Cu2ZnSnTe2Se2 (space group C2)
functional: r2SCAN+rVV10
net magnetic moment μ: 0.0 Bohr magnetons per atom

gamma-Ca2GeO4
functional: DFT (r2SCAN)
net magnetic moment μ: 0.0 Bohr magnetons per atom

Rh4Pd2In2C (space group I4/mmm)
functional: DFT (r2SCAN)
net magnetic moment μ: 0.1 Bohr magnetons per atom

Sr2W2N5 (space group Ima2)
functional: DFT (r2SCAN)
net magnetic moment μ: 0.0 Bohr magnetons per atom

La3InTe2 (space group Immm)
functional: DFT (r2SCAN)
net magnetic moment μ: 0.0 Bohr magnetons per atom

Mg6GeO8 (space group Fm-3m)
functional: HSE06+D3
net magnetic moment μ: 0.0 Bohr magnetons per atom

Ag3Al4 (space group R-3m)
functional: DFT (r2SCAN)
net magnetic moment μ: 0.0 Bohr magnetons per atom

KCo2P2 (space group I4/mmm)
functional: DFT (r2SCAN)
net magnetic moment μ: 0.0 Bohr magnetons per atom

Mn5VO8 (space group C2/m)
functional: r2SCAN+U
net magnetic moment μ: 0.3 Bohr magnetons per atom

CaPt5Si2 (space group I4/mmm)
functional: DFT (r2SCAN)
net magnetic moment μ: 0.0 Bohr magnetons per atom

ZnMnGa4Se8 (space group P-4)
functional: r2SCAN+rVV10
net magnetic moment μ: 0.0 Bohr magnetons per atom

TiW2Re (space group F-43m)
functional: DFT (r2SCAN)
net magnetic moment μ: 0.0 Bohr magnetons per atom

ordered Hg0.25Zn0.75Se (space group P-43m)
functional: r2SCAN+rVV10
net magnetic moment μ: 0.0 Bohr magnetons per atom

ordered GaSb0.125As0.875 (space group F-43m)
functional: DFT (r2SCAN)
net magnetic moment μ: 0.0 Bohr magnetons per atom

Al4TiO8 (space group C2/m)
functional: r2SCANh
net magnetic moment μ: 0.0 Bohr magnetons per atom

ZrNi4Zn (space group F-43m)
functional: DFT (r2SCAN)
net magnetic moment μ: 0.0 Bohr magnetons per atom

Ga2Te3 (space group Cc)
functional: r2SCANh
net magnetic moment μ: 0.0 Bohr magnetons per atom

LiCaGaN2 (space group P21/c)
functional: r2SCANh
net magnetic moment μ: 0.0 Bohr magnetons per atom

Ag2MgGeS4 (space group I-4)
functional: r2SCAN+rVV10
net magnetic moment μ: 0.0 Bohr magnetons per atom

Ca4Zr3O10 (space group Pbca)
functional: hybrid DFT (HSE06)
net magnetic moment μ: 0.0 Bohr magnetons per atom

MnP-type VAs (space group Pnma)
functional: DFT (PBEsol)
net magnetic moment μ: 0.0 Bohr magnetons per atom

BaInAlTe4 (space group P4/nbm)
functional: DFT (r2SCAN)
net magnetic moment μ: 0.0 Bohr magnetons per atom

Ca2ScO3 (space group Immm)
functional: vdW-DF-cx
net magnetic moment μ: 0.0 Bohr magnetons per atom

Ho2Mn2C3 (space group C2/m)
functional: DFT (r2SCAN)
remark: 4f moments left out
net magnetic moment μ: 0.0 Bohr magnetons per atom